Simulation summary

HfPtS₃Se, 2D form | DFT-PBEsol (remark: doubtful) | conduction band minimum below the vacuum level: 5.20 eV
C₆TaV₅ in C2/m, monoclinic, neutral point defect v_V (site 3 of 3), 36-atom supercell | SG4 | density of electronic states g(E) within roughly 0.4 eV on either side of the Fermi level: 0.476 states/eV per atom
ordered Cd₀.₈Mg₀.₂S₀.₆Se₀.₄ in Cm, monoclinic | DFT-r2SCAN | formation energy per atom: -0.93 eV/atom
S₂V₃, point defect Ti_V (13-fold site) in a sheet, 16.7% Ti-doped | WC (remark: doubtful) | E_vac − E_F: 4.28 eV